First-principles data

Calculations on the (001) facet of dilithium peroxide in Pnma, orthorhombic (film 12.3 angstroms in thickness) with HSE12s yield a conduction band minimum below the vacuum level of 1.02 eV.